Simulation summary

When the (221) surface of Co (Fm-3m) (unreconstructed, vicinal to (111)) is calculated with RPBE on rescaled PBEsol geometries (remark: not checked against measurements), the work function is 4.41 eV. Measurements on Co (fcc, Fm-3m) find a work function of 5 eV. We ran r2SCAN on the (210) facet of ZrC (zirconium carbide) (Fm-3m, cubic) (bulk cleaved between atomic layers separated by 1.05 Å, 15.8 Å slab with Zr and C in each outermost layer, after relaxation in the 1×1 in-plane cell) and found that its work function is 3.62 eV. As measured, ZrC (Fm-3m) has a work function of 3.8 eV.